Simulation summary

3R-molybdenum(IV) telluride, hole transport by HSE06 + spin-orbit coupling → thermopower S with 1e+18 carriers/cm³ at 300 K 589 μV K⁻¹, thermopower S with 1e+19 carriers/cm³ at 300 K 391 μV K⁻¹, thermopower S with 1e+20 carriers/cm³ at 300 K 197 μV K⁻¹, thermopower S with 1e+21 carriers/cm³ at 300 K 54 μV K⁻¹
Nb5Si3B [No. 193] by r2SCAN → critical temperature for superconductivity with Coulomb parameter μ* = 0.10 2.5 K, critical temperature for superconductivity with Coulomb parameter μ* = 0.16 0.62 K
AgIn2SbTe2 [No. 36] by r2SCAN + spin-orbit coupling (remark: The undoped crystal's own electrons and holes change the coefficient by 10 μV/K or more up to 10¹⁸ per cm³ at 300 K, up to 10¹⁹ at 600 K and up to 10²⁰ at 900 K, and the second set's often at heavier doping and lower temperature too. Those values, of which some even have their sign reversed, hang on the gap, and on giving electrons and holes the same relaxation time. r2SCAN usually makes a gap too narrow. HSE06 gives these bands a gap of 0.35 eV) → intrinsic carrier concentration ni at T = 300 K 1.1e+17 per cm³, intrinsic carrier concentration ni at T = 600 K 1.8e+18 per cm³, intrinsic carrier concentration ni at T = 900 K 8.2e+18 per cm³
Heusler YPd2Pb [No. 225] by r2SCAN → Fermi-level density of states g(EF) in the presence of SOC 0.45 per eV per atom
perovskite TbRhO3 by r2SCAN → vibrational frequency with the highest IR intensity 580 cm⁻¹, integrated molar absorption coefficient of the strongest IR band 616 km/mol, total IR intensity 3097 km/mol, highest polar longitudinal optical phonon frequency 648 cm⁻¹
MoSI [No. 216] by r2SCAN → vibrational contribution to the free energy at 50 K 40 meV per atom, vibrational contribution to the free energy at 100 K 36 meV per atom, vibrational contribution to the free energy at 200 K 20 meV per atom, vibrational contribution to the free energy at 298 K -7 meV per atom, vibrational contribution to the free energy at 600 K -129 meV per atom, vibrational contribution to the free energy at 1000 K -349 meV per atom
CaSi7N10 [No. 7] by r2SCAN (remark: without LO-TO splitting) → highest optical phonon frequency at Γ 1173 cm⁻¹
HoAuIn [P-62m] by r2SCAN → superconducting Tc at mu* = 0.10 in the absence of 4f moments 0.00 K, superconducting Tc at mu* = 0.16 in the absence of 4f moments 0.00 K